- Cs3K2AgSb2 (No. 166), biaxially strained by -3.6% in the (10-10) plane, cell otherwise fixed: PBEsol theoretical smallest direct gap 1.361 eV
- Si2GeSn (P2/m): HSE06 theoretical band gap 0.20 eV
- CsMgZn3As3 (Pmm2): PBEsol formation energy -0.37 eV/atom
- PdNiAuIn (No. 47): vdW-DF-cx (remark: doubtful) mean Fermi velocity 4.332 10⁵ m/s